First-principles data

RPBE//rev-vdW-DF2 gives the reaction CH3CH(CH3)OH* → CH3CH(CH2)OH* + H* on Ru(0001) precovered with 2.5 acac per nm² (1.59 nm² cell, acac: acetylacetonate) (remark: the clean surface's cell may differ in width) a change in transition-state energy from the clean surface, with both energies relative to the gas of 0.39 eV. rev-vdW-DF2 gives the surface reaction Mo(CH$_2$CHCH$_2$)$_4$(ads) → Mo(CH$_2$CHCH$_2$)$_3$(ads) + CH$_2$CHCH$_2$(ads) on NH-covered Mo(110) (9.1 NH per nm²) (1.75 nm² cell) (remark: this method missed its lab check on clean surfaces' barriers; the layer has a lower arrangement that the search missed; it binds differently on the clean surface) a change in transition-state energy from the clean surface, with both energies relative to the gas of 0.97 eV.